First-principles data

Q: What does DFT-HSE06 give for ZnCdS2 (#8)?
A: The formation energy is -0.9 eV per atom.

Task: estimate the DFT-HSE06 result for CsRbLiRhBr6 (P3m1).
Answer: formation energy -1.5 eV per atom

Task: estimate the r2SCAN+rVV10 result for TaNi6Sn (P4/mmm).
Answer: formation energy -0.3 eV per atom

Task: estimate the PET-OMat-S (machine-learned potential) result for Cu2NbTi3 (#123).
Answer: formation energy 0.0 eV per atom

Q: What does DFT-PBEsol give for YLiS2 (P2/m)?
A: The formation energy is -1.9 eV per atom.

Task: estimate the SCAN result for SnOsNbLi (#216).
Answer: formation energy -0.5 eV per atom

Q: What does DFT-r2SCAN give for YZn3Sb3 (P63/mmc)?
A: The formation energy is -0.4 eV per atom.

Q: What does PBEsol+D3 give for MgNaRbSe2 (#119)?
A: The formation energy is -1.3 eV per atom.

Q: What does WC give for Nb5Al (Cmmm) (remark: doubtful: it includes the strain energy of another functional's geometry)?
A: The formation energy is -0.1 eV per atom.

Task: estimate the DFT-HSE06 result for CoMoVTi (#216) (remark: doubtful: it includes the strain energy of another functional's geometry).
Answer: formation energy -0.1 eV per atom

Task: estimate the PBEsol+SOC result for Cs2PbH4 (I4/mmm).
Answer: formation energy 0.0 eV per atom

Task: estimate the r2SCAN+D3(BJ) result for Al2Au2SeS3 (#6).
Answer: formation energy -0.8 eV per atom